Calculated properties

Formula	Space group	Case	Method	Remark	Result
NiPd₃Fe₂	C2/m	(100) surface, 11.8 Å thick layer	BEEF-vdW	doubtful: it includes the strain energy of another functional's geometry	surface energy σ 1.69 J/m²
AlGaSc₂N₄	Pm	neutral aluminum self-interstitial, 32-atom host supercell, chemical potentials taken from the elemental phases	SevenNet-l3i5 (machine-learned potential)	-	formation energy 2.70 eV
ZnCdO₂	Cmc2₁	-	DFT-HSE06	-	heat of formation -1.23 eV/atom
antiperovskite Ba3SnO	Pm-3m	S substituting for Sn, 1 in 7	DFT-PBEsol	-	substitution energy E_sub -0.65 eV
Ir₃Mn	Pm-3m	neutral vacancy on the iridium sublattice, 32 atoms/cell	DFT-r2SCAN	-	DOS within ~0.4 eV of EF 0.996 states/eV per atom; electron spin polarization in an energy window around EF 44.26 %; total spin moment per cell 19.41 μB; largest atomic spin magnetic moment 3.392 μB
Ta3Nb5Co8	Cm	-	vdW-DF2	-	DOS within ~0.4 eV of EF 0.810 states/eV per atom
Ge₂ZrF₈	C2/m	two-dimensional (2D) nanosheet, 3L	HISS	-	CBM depth below vacuum 1.84 eV
Zn₄Sc₅La	-	(101) slab, ~10 Å thick, indexed on the ordered crystal's axes, outermost Sc replaced by Hf	vdW-DF2	-	DOS within ~0.2 eV of EF 1.423 states/eV per atom
Pd₆Ge₂As	P-62m	(10-10) surface, 5.9 Å thick layer	r²SCAN+rVV10	-	vacuum work function 4.66 eV
AuPd₂Y₃Mg₃	-	(10-10) slab, ~13 Å thick, indexed on the ordered crystal's axes, outermost Y replaced by Sc	DFT-HSE06	-	vacuum work function 3.34 eV
CaP₄	P2₁/c	-	r²SCAN+D3(BJ)-ATM	-	heat of formation -0.60 eV/atom
Sr2MgAu4Ge3	P-4m2	neutral O interstitial, 30-atom cell, from the pure elements	DFT-r2SCAN	-	formation energy -2.94 eV
wolframite-type gallium tantalate	-	nickel dopant on a tantalum site, 1/4 substitution	r²SCAN-L	-	total spin moment per cell 1 μB; largest atomic spin magnetic moment 0.285 μB
chalcopyrite copper indium diselenide	I-42d	rhodium dopant on an indium site, 1/8 substitution	PET-OMAD-S (machine-learned potential)	-	substitution energy E_sub 1.72 eV
HgCd₂S₃	Cmc2₁	(100) surface, 18.6 Å thick layer	DFT-PBEsol	-	CBM depth below vacuum 4.80 eV
zirconium trisulfide (ZrS₃)	P2₁/m	copper dopant on a sulfur site (site 1 of 3), 1/24 substitution	r²SCAN+D3(BJ)	-	substitution energy E_sub 1.48 eV